A germanium-on-zinc substitution in sphalerite (ZnS) (net magnetization 0 μB (q = +2), 1 μB (q = +1)) was studied in DFT-HSE06, where its mass-weighted displacement ΔQ between the charge states (+2/+1) equals 2.38 amu^½ Å and its largest displacement of an atom between the charge states (+2/+1) equals 0.16 Å.